Re at the coincidence interface of Mo(110) with bcc Ta(110), one solute atom per 0.63 nm², matched at 9:8 surface cells, rotated by 19.5°, Ta strained by 1.1% and 1.1% by GGA-PBEsol (remark: not checked against measurements; an idealized interface, with no sites tried inside the Ta; an atom of the conductor has entered the other material) => segregation energy at the preferred site with respect to the substitutional position in bulk Mo (negative = exothermic) -0.47 eV
InGaZnO$_4$ (amorphous), O atom (neighbours Ga at 1.87 Å (which has 4 O), Zn at 2.09 Å (3 O), In at 2.09 Å (6 O); 3.26 Å from the defect) at an O vacancy (charge 0; the missing O was bonded to 2 Ga and 1 Zn; nearest metals Ga at 2.3 Å, Zn at 2.7 Å, Ga at 3.1 Å, Ga at 3.2 Å and Zn at 3.5 Å) by LAK on r²SCAN geometries (remark: such values missed their lab check; a learned potential made the glass; includes a lasting rearrangement of the glass) => electric quadrupole coupling constant C_Q of the O-17 nucleus 3.53 MHz, asymmetry parameter of the nuclear quadrupole interaction 0.67